Simulation summary

When CsSnI3 (Pnma) is calculated with PET-OMat-S (machine-learned potential), the E_form is -1.09 eV/atom.

When HfGeZr2O8 (P-42m) is calculated with PBE0@PBE, the computed band gap is 6.56 eV.